Calculated properties

MoTiS4 (P-6m2) by r2SCAN+D3(BJ) => a-axis length 3.243 Å, cell length c 12.14 Å
baddeleyite titanium dioxide, substitutional Mn on the Ti site (Mn(Ti)), sublattice concentration 1/8 by DFT-HSE06 => a-axis length 4.796 Å, lattice parameter b 4.773 Å, cell length c 5.071 Å, mean distance between the dopant and its 7 nearest neighbours 2.025 Å, relative change in mean atomic volume -0.190 %
Ti3In (Fm-3m) by DFT-PBEsol => a-axis length 6.541 Å, ρ_calc 6.133 g cm⁻³, average distance from each atom to its closest neighbor 2.832 Å, shortest nearest-neighbor distance 2.832 Å
Sn8GeSi7 (P-4), substitutional In on the Sn site (In(Sn)) (site 2 of 4), sublattice concentration 1/16 by DFT-r2SCAN => a-axis length 5.996 Å, cell length c 12.07 Å, mean distance between the dopant and its 4 nearest neighbours 2.708 Å, relative change in mean atomic volume -0.053 %
Ni9VMg2 (P4/mmm), substitutional Ta on the vanadium site (Ta(V)), sublattice concentration 1/4 by DFT-r2SCAN => a-axis length 3.583 Å, cell length c 10.75 Å, mean distance between the dopant and its 12 nearest neighbours 2.533 Å, relative change in mean atomic volume 0.913 %
Ag2BaGeSe4 (I222), substitutional Bi on the Se site (Bi(Se)), sublattice concentration 1/16 by DFT-r2SCAN => a-axis length 7.082 Å, lattice parameter b 7.439 Å, cell length c 8.338 Å, mean distance between the dopant and its 3 nearest neighbours 2.783 Å, relative change in mean atomic volume 1.225 %
rhombohedral perovskite AlBiO3, substitutional Fe on the Al site (Fe(Al)), sublattice concentration 1/8 by DFT-r2SCAN => a-axis length 5.400 Å, cell length c 13.40 Å, mean distance between the dopant and its 6 nearest neighbours 2.011 Å, relative change in mean atomic volume 1.726 %
InSnBi (I4mm) by DFT-r2SCAN => a-axis length 3.674 Å, cell length c 12.70 Å, ρ_calc 8.575 g cm⁻³, average distance from each atom to its closest neighbor 3.308 Å, shortest nearest-neighbor distance 3.298 Å
Al3Ga4N5P2 (Cm) by DFT-r2SCAN => a-axis length 24.46 Å, lattice parameter b 3.344 Å, cell length c 4.624 Å
Zr2TiAl3 (P63/mmc) by DFT-r2SCAN => a-axis length 5.413 Å, cell length c 8.701 Å
zinc-blende lithium bromide, substitutional S on the Br site (S(Br)), sublattice concentration 1/27 by DFT-r2SCAN => a-axis length 5.840 Å, mean distance between the dopant and its 4 nearest neighbours 2.470 Å, relative change in mean atomic volume -0.401 %
rhombohedral BiFeO3 (R3c), Au substituting for Fe, 1 in 8 by DFT-r2SCAN => a-axis length 5.616 Å, cell length c 13.96 Å, mean distance between the dopant and its 6 nearest neighbours 2.174 Å, relative change in mean atomic volume 2.048 %